Calculated properties

Ni3B2 (space group P4/mbm), at 6 GPa by LDA -> theoretical energy gap 0.00 eV
Sr12Si3GeO4 (space group Pm), +1.5% uniaxial strain along [001] by HSE06 -> theoretical energy gap 0.92 eV
ordered Mg0.25Hg0.75S (space group R3m), +4.5% biaxial strain in the (11-20) plane by r²SCAN -> cell parameter a 4.253 angstrom, c lattice constant 42.35 angstrom, ρ_calc 5.934 g/cc, mean distance to the closest neighbouring atom 2.563 angstrom, minimum first-shell distance around S 2.503 angstrom, maximum first-shell bond length around sulfur 2.625 angstrom
Ca2CoO3 (space group C2/m) by PBEsol (remark: not the ground state) -> net magnetization 0.00 Bohr magnetons per atom
MgLaZn2In (space group F222), F222 order by r²SCAN (remark: doubtful: it includes the strain energy of another functional's geometry) -> energy relative to the I-4m2 ordering 12.90 meV atom⁻¹
YLuN2 (space group P-3m1), +1.2% biaxial strain in the (0001) plane by r²SCAN -> theoretical energy gap 0.40 eV
SrMg2Hg2 (space group I4/mmm) by PBEsol -> density of states within about 0.2 eV of the Fermi energy 0.538 states/eV per atom, elastic modulus C11 35.79 GPa, elastic modulus C12 46.14 GPa, elastic modulus C13 38.74 GPa, elastic modulus C33 64.98 GPa, elastic modulus C44 20.76 GPa
GaIn3N2Sb2 (space group Pm) by HSE06 (remark: doubtful: the average over energy may be far from the value at the Fermi level itself, and can even change the other way) -> density of states within about 0.2 eV of the Fermi energy 0.238 states/eV per atom
NbTaInC (space group P-3m1) by HSE06 -> elastic modulus C33 308.1 GPa, elastic modulus C44 124.8 GPa, polycrystalline Poisson's ratio ν (Hill average) 0.238, isotropic aggregate V_P 5.612 km/s, polycrystalline transverse sound velocity 3.289 km/s, Debye temperature derived from elastic moduli 435.0 K
BeZnSe2 (space group Pmc21) by PBEsol -> theoretical direct band gap 2.332 eV
BaAl4 (space group I4/mmm), +0.75% biaxial strain in the (001) plane by PBEsol -> volume per atom 23.1 Å³ per atom
Ti4CoCu8Al3 (space group P4/mmm) by PET-OMat-S (machine-learned potential) -> frequency of the lowest Γ-point optical mode (negative values denote imaginary frequencies) 47.64 cm^-1